Computed values

formula, space group, system, method, remark, result
(11-20) Co1 F6 Os1 surface, "R-3, #148", 13.0 Å thick, r2SCAN, -, largest spin moment on one atom 2.700 μB
Cu6 Ni1 Zn1, "P4/mmm, #123", "point defect V_Zn^0, calculated in a cell of 32 atoms", r2SCAN, -, density of states within about 0.4 eV of the Fermi level 0.372 states/eV per atom
Ag2Cu3, -, "(101) film, about 8 Å thick", PBEsol, -, work function 4.45 eV
Mg1 S2 Te2 Zn3, "P3m1, #156", "point defect Cu_Mg (next to 3 S and 1 Te), 1 out of 6", r2SCAN, doubtful, net spin moment of the cell 0.292 μB; largest spin moment on one atom 0.048 μB
C3 Cr2 Nb2 Si1, "P3m1, #156", -, PBEsol+DMFT, -, largest lasting moment of a d shell in the paramagnet 1.406 μB; largest instantaneous moment of a d shell 2.293 μB
Fe4 Ni1 Pd4, "I4/mmm, #139", -, HSE06, -, calculated band gap 0.00 eV
(100) Ga2 Ir1 Ru1 Sr1 surface, "I-4m2, #119", 12.7 Å thick, MS1, -, work function 3.90 eV
Cr2 Nb1 Ta2 Ti3 W8, "Pm, #6", -, PBEsol, -, density of states within about 0.4 eV of the Fermi level 0.968 states/eV per atom; highest zone-centre vibration of the computed cell 285.3 cm⁻¹; energy of mixing from TaNb2W4Cr and TaTi2W4Cr in the R-3m structure -1.565 meV/atom
(001) Ca1 La2 Zn1 surface, "Immm, #71", 18.4 Å thick, vdW-DF-cx, -, work function 2.68 eV
Ga3 Hf1 Zn3, "R-3m, #166", "point defect Sn_Ga, 1 out of 12", HSE06, -, substitution energy 0.34 eV
Al1 Au1 Ta2, -, "thin (110)-oriented layer, ~8 Å thick", WC, -, density of states within about 0.2 eV of the Fermi level 0.807 states/eV per atom
(010) Au3 Sn2 surface, "Fdd2, #43", 3.5 Å thick, TM, -, work function 4.41 eV